Calculated properties

Crystal	Symmetry	Method	Result
V4Mn3Co	Pmmm	r2SCAN	main component V_zz of the EFG tensor at Co 0.68 ×10²¹ V/m²; Co-site field-gradient asymmetry parameter 0.10; abs(C_Q) for Co 6.88 MHz; highest NQR transition frequency for Co 1.47 MHz
RaF4	R-3m	r2SCAN	main component V_zz of the EFG tensor at Ra 1.77 ×10²¹ V/m²; Ra-site field-gradient asymmetry parameter 0.00
La6FeCoIn2	I4mm	r2SCAN	ΔH_f -0.24 eV atom⁻¹
La2Rh2Al	Immm	r2SCAN	compression modulus 90 GPa
C11H18EuI2N4O3	P-1	r2SCAN+rVV10	local magnetic moment on Eu 6.51 Bohr magnetons
C15H8ClNO2	P-1	r2SCAN+rVV10	mean C Bader volume 9.6 Å3; mean H Bader volume 6.5 Å3; mean O Bader volume 15.7 Å3; mean N Bader volume 10.7 Å3; mean Cl Bader volume 32.4 Å3
Ag2Au2Zn7	C2/m	r2SCAN	width of the hyperbolic region 0.00 eV; average interband ε₂ between 800 and 2500 nm 36
Mn2Te3	P21/m	r2SCAN	mean Mn Bader volume 13.1 Å3; mean Te Bader volume 35.8 Å3